Formula  Space group  Functional  Result
(140) VLuO<sub>3</sub> perovskite surface  -  r2SCAN+U  γ<sub>surf</sub> 1.8 J m⁻²
(10-12) hcp hafnium surface  P6<sub>3</sub>/mmc, no. 194  r2SCAN meta-GGA  γ<sub>surf</sub> 2.1 J m⁻²
SnGaPt  F-43m, no. 216  r2SCAN+rVV10  surface energy for the energetically favored orientation and termination 0.85 J m⁻²; Φ (lowest-energy face, lowest-energy termination) 4.56 eV
D019 AlLa<sub>3</sub>  -  r2SCAN meta-GGA  bulk modulus 39 GPa